Simulation summary

At the r2SCAN level, RhSn [P-62m] shows a resistivity at 300 K of 6.2 μΩ cm.
At the r2SCAN level, Ba3W2O9 [R-3m] shows an energy of formation of -2.92 eV per atom.
At the r²SCAN+rVV10 level, CdI2 [P4_2/nmc] shows a density of 4.99 g/cm³, an energy above competing phases of 30 meV/atom and a cohesive energy of 2.09 eV/atom. As measured, CdI2 (phase not stated) has a cohesive energy of 1.77 eV per atom. As measured, CdI2 (α, hexagonal) has a density of 5.67 g/cm³ (303 K).
At the PBEsol, for the best-conducting or the mean polarisation level, CaPdAs [I4_1md] (wavelength: 633, thickness: 10) shows an energy of the lowest plasmon for the best-conducting or the mean polarisation of 13.69 eV.